Task: estimate the optB88-vdW result for Hg4SSeTe2 [#38].
Answer: formation energy per atom -0.24 eV atom⁻¹

Q: What does DFT (r2SCAN) give for EuCa2Zn2 [#65]?
A: The formation energy per atom is -0.19 eV atom⁻¹.

Q: What does DFT (PBEsol) give for MgCd2Te3 [#9]?
A: The formation energy per atom is -0.53 eV atom⁻¹.

Q: What does DFT (r2SCAN) give for Ag2HgSiSSe3 [Cm]?
A: The formation energy per atom is -0.35 eV atom⁻¹.

Task: estimate the DFT (PBEsol) result for CsRbSn2O3 [R-3m].
Answer: formation energy per atom -1.46 eV atom⁻¹

Task: estimate the DFT (PBEsol) result for Y2VAsO8 [#119].
Answer: formation energy per atom -2.80 eV atom⁻¹

Q: What does DFT (r2SCAN) give for MgPd5Te [P4/mmm]?
A: The formation energy per atom is -0.47 eV atom⁻¹.

Q: What does DFT (r2SCAN) give for SrAu2MgSn [I-4m2]?
A: The formation energy per atom is -0.66 eV atom⁻¹.

Task: estimate the DFT (r2SCAN) result for TiAgBr6 [#2].
Answer: formation energy per atom -1.02 eV atom⁻¹

Task: estimate the DFT (PBEsol) result for Ge2TeS2 [#9].
Answer: formation energy per atom -0.12 eV atom⁻¹

Q: What does hybrid DFT (HSE06) give for In2BiSe [#166]?
A: The formation energy per atom is -0.18 eV atom⁻¹.

Task: estimate the rVV10 result for ordered Sb2Se1.5Te1.5 [#8].
Answer: formation energy per atom -0.20 eV atom⁻¹

Q: What does r2SCAN+rVV10 give for NiV [#221]?
A: The formation energy per atom is -0.05 eV atom⁻¹.

Q: What does PBEsol+D3(BJ) give for BaCuZnSn [#160]?
A: The formation energy per atom is -0.25 eV atom⁻¹.

Q: What does SCAN give for K2CrOCl5 [#8] (remark: doubtful: it includes the strain energy of another functional's geometry)?
A: The formation energy per atom is -1.63 eV atom⁻¹.

Task: estimate the PET-MAD-S 1.6 (machine-learned potential) result for CsLiGeF6 [#149].
Answer: formation energy per atom -2.99 eV atom⁻¹

Task: estimate the hybrid DFT (HSE06) result for Hf4C2AsTe [#187].
Answer: formation energy per atom -1.04 eV atom⁻¹

Task: estimate the MACE-MPA-0 (machine-learned potential) result for Cu3N [#182].
Answer: formation energy per atom 0.35 eV atom⁻¹
In experiments on Cu3N (Pm-3m), the formation enthalpy is 17.78 kcal/mol (298 K).

Task: estimate the DFT (LDA) result for NaBrCl2 [#194].
Answer: formation energy per atom -1.16 eV atom⁻¹

Task: estimate the SCAN result for Lu3GaN [#221].
Answer: formation energy per atom -1.10 eV atom⁻¹

Q: What does DFT (PBEsol) give for LaZn4In [Cmmm]?
A: The formation energy per atom is -0.32 eV atom⁻¹.

Task: estimate the LAK result for ordered Sn0.4Si0.6 [#8] (remark: doubtful: it includes the strain energy of another functional's geometry).
Answer: formation energy per atom 0.19 eV atom⁻¹

Q: What does MACE-MPA-0 (machine-learned potential) give for LiInO2 [I-42d]?
A: The formation energy per atom is -1.81 eV atom⁻¹.

Task: estimate the SOGGA result for Mg2Mn2S3Se [R3m] (remark: not the ground state).
Answer: formation energy per atom -0.79 eV atom⁻¹

Q: What does hybrid DFT (HSE06) give for BiSnSbTe4 [R3m] (remark: doubtful: it includes the strain energy of another functional's geometry)?
A: The formation energy per atom is -0.21 eV atom⁻¹.

Q: What does rSCAN give for Ga3AlP3Sb [#38] (remark: doubtful: it includes the strain energy of another functional's geometry)?
A: The formation energy per atom is -0.45 eV atom⁻¹.

Task: estimate the rev-vdW-DF2 result for AuPSeS [#1] (remark: doubtful: it includes the strain energy of another functional's geometry).
Answer: formation energy per atom -0.08 eV atom⁻¹

Task: estimate the PET-OMAD-S (machine-learned potential) result for RhSn2 [Fm-3m].
Answer: formation energy per atom -0.45 eV atom⁻¹

Task: estimate the r2SCAN+D4 result for Na4BaAs2 [#166].
Answer: formation energy per atom -0.75 eV atom⁻¹

Task: estimate the hybrid DFT (HSE06) result for AgCdAlS3 [#8].
Answer: formation energy per atom -0.84 eV atom⁻¹

Q: What does DFT (LDA) give for Ir2CoNiGe8 [#139] (remark: doubtful: it includes the strain energy of another functional's geometry)?
A: The formation energy per atom is -0.24 eV atom⁻¹.

Task: estimate the vdW-DF result for ordered Hf0.5Ti0.5Ni3 [#65].
Answer: formation energy per atom -0.43 eV atom⁻¹